Simulation summary

## ScNb3O6 in P-62m
r2SCANh results
computed band gap: 1.50 eV

## LiZnSi3N5 in P21
HSE06 results
computed band gap: 5.01 eV